Simulation summary

Calculations on BaAu₂In₂ in Pnma, #62 with r²SCAN yield an average Bader charge of Ba of 1.33 e, an average Bader charge of Au of -1.03 e and an average Bader charge of In of 0.37 e. Calculations on KBeP in C2/m with r2SCAN shifted to the HSE06 gap yield a long-wavelength limit of the optical refractive index n_∞ of 2.33, an ion-clamped dielectric constant of 5.41, a refractive index at a wavelength of 589 nm of 2.54, a birefringence in the long-wavelength limit of 0.466, an optical anisotropy Δn (589 nm) of 0.665 and an Abbe number (ν_d) of 6.9. With r²SCAN, we obtain for Rb₃Tl₃HgF₈ in R3̄m, #166 a theoretical smallest valence-to-conduction band separation at the same k-point of 3.30 eV and a theoretical band gap with SOC of 3.20 eV. With r²SCAN, we obtain for Zr₆AgTe₂ in P6̄2m, #189 a density of states at the Fermi level with spin-orbit coupling of 0.53 per eV per atom. With r²SCAN, we obtain for CuZn₃O(PO₄)₂ in C2/m, #12 an average electron effective mass of 16.00 m_e. With r²SCAN, we obtain for SrIn in Cmcm, #63 a Sr-4d N(E_F) per eV per Sr atom of 0.35, an In-5s N(E_F) per eV per In atom of 0.021 and an In-5p N(E_F) per eV per In atom of 0.52. With r2SCAN shifted to the HSE06 gap, we obtain for Zr₂OsPdSb₂ in I4̄2d, #122 a long-wavelength limit of the optical refractive index n_∞ of 3.97, an ion-clamped dielectric constant of 15.8, a refractive index at a wavelength of 589 nm of 5.39, a birefringence in the long-wavelength limit of 0.022, an optical anisotropy Δn (589 nm) of 0.072 and a lowest photon energy with direct absorption coefficient α_dir ≥ 1 μm⁻¹ of 1.82 eV. Calculations on silver(I) tetrafluoroborate in Pnma, #62 with r²SCAN yield an average electron effective mass of 0.63 m_e.